First-principles data

monoclinic AgAuK$_4$Sb$_2$ (C2/m) by PBE → mean distance from Au to its 2 nearest neighbours 2.693 Å, mean distance from Ag to its 2 nearest neighbours 2.717 Å